According to r²SCAN with HSE06 band edges, O-site F (FO) in rock-salt SrO in Fm-3m has a transition level below conduction band (+1/0) of 0.02 eV.
At the r²SCAN level, a (100) slab of Ru₂Sn₃ in P-4c2 (Sn termination above 2 Ru) shows a work function of 4.57 eV.
At the r²SCAN with HSE06 band edges level, H in an interstitial position (Hᵢ) in Ba₂AlNbO₆ in Fm-3m (in the growth regime where the defect forms most readily) (remark: further charges may be stable) shows a formation energy with Fermi level at valence band top (charge +1) of -1.23 eV, a formation energy with Fermi level at valence band top (charge 0) of 2.44 eV and a formation energy with Fermi level at valence band top (charge -1) of 7.40 eV.
According to RPA+ on HSE06's orbitals, Pdᵢ diffusion in Si (diamond-cubic, net charge 0) has a migration barrier (in all three dimensions) of 0.14 eV.
According to r²SCAN, a (100) slab of Ca₄AsNSe in I4mm (Ca₄AsNSe termination above Ca₄AsNSe) has a surface energy of 0.80 J/m².
At the r²SCAN level, S on O's site next to Zn on Ga's site in β-Ga2O3 in C2/m shows a binding energy (positive if they attract) (S_O(+2) + Zn_Ga(-1) → S_O–Zn_Ga(+1)) of 1.12 eV and a binding energy (positive if they attract) (S_O(0) + Zn_Ga(-1) → S_O–Zn_Ga(-1)) of 0.30 eV.
At the PBE0 level, Mg on Sc's site next to a vacancy of O in cubic Sc2O3 in Ia-3 shows a transition level above valence band (+1/0) of 4.29 eV and a transition level above valence band (0/-1) of 5.03 eV.
At the r²SCAN with HSE06 band edges level, Ca-site Nd (NdCa) in walstromite (BaCa₂Si₃O₉) (Wyckoff position 2i (0.27, 0.22, 0.49)) shows a unpaired electrons outside 4f shells (charge +1) of 0.00, a unpaired electrons outside 4f shells (charge 0) of 1 and a unpaired electrons outside 4f shells (charge -1) of 0.00.
At the r²SCAN level, a (010) slab of BaRuO₄F in P-1 (O termination above O) shows a calculated gap at face of 0.00 eV.
At the HSE level, the (110) surface of Zn2SnGeP4 in I-4 (ending in P over ZnGe, from the bulk band edges) shows an electron affinity of 3.86 eV.
At the r²SCAN+U level, a random alloy of Ni₀.₅Zn₀.₅TiO₃ in R-3 shows a formation energy of -2.57 eV per atom.
According to r²SCAN, the (110) surface of In7GaO12 in C2/c (ending in InO2 over In2O2, from the bulk band edges) has an ionization potential of 6.29 eV.
At the HSE level, C migration by the interstitial mechanism in InGaAs2 (ordered zinc-blende, charge 0, unpaired electrons: 2) (remark: The search reached its limit of time before it had tried every likely hop, so a lower path is likelier than usual; In r2SCAN, with 0 unpaired electrons, a form that isn't compact lies up to 0.2 eV below the one that the barrier counts from; In r2SCAN, at the highest saddle, a mostly filled level lies 0.22 eV above the host's conduction edge, so with that method's gap the defect may not hold this charge there; In HSE06 the form with 0 unpaired electrons is 0.08 eV lower, and its own barrier is 0.68 eV) shows a migration barrier (within the (0 0 1) plane) of 0.69 eV.
At the r²SCAN level, a random alloy of Ba₃Nb₁.₅As₀.₅O₈ in R-3m shows a volume of 17.0 Å³ per atom.
At the r²SCAN+rVV10 level, Zr₂CBi₂ in R-3m shows an exfoliation energy of 24.8 meV/Å², an exfoliation energy of 50 meV/atom, an exfoliation energy from a better stacking of 26.0 meV/Å², a layer states at Fermi level of 0.32 per eV per atom and a layer work function of 4.28 eV.
At the r²SCAN level, the (0001) surface of Rb2ZrF6 in P-3m1 (ending in Rb over 3 F, from the bulk band edges) shows an electron affinity of 0.91 eV.